lithium hexafluorotantalate [R-3] by r²SCAN -> ρ_calc 4.70 g/cc, E_compound − E_competing phases -75 meV per atom, E_coh 5.34 eV per atom
Bi2OCl2F2 [C2/m] by r2SCAN+rVV10 -> E_f -1.9 eV per atom
Ag2Cd(CN)4 [C2/m] by r2SCAN, on the structure from r2SCAN -> high-frequency dielectric constant calculated with r2SCAN 3.16
Ba2Ac3As4 [P-3m1] by r²SCAN -> net magnetization 0.0 μB per atom
ScSn2 [I41/amd] by r²SCAN -> mean atomic volume 24 Å³/atom
CsYCd2Te4 [P3m1] by r²SCAN -> calculated band gap E_g 1.7 eV
Na3NbSe4 [R3c] by PBE -> ρ_calc 3.71 g/cc, E_compound − E_competing phases -36 meV per atom, E_coh 3.56 eV per atom
Na5SbS4 [Cmc21] by r²SCAN -> net magnetization 0.0 μB per atom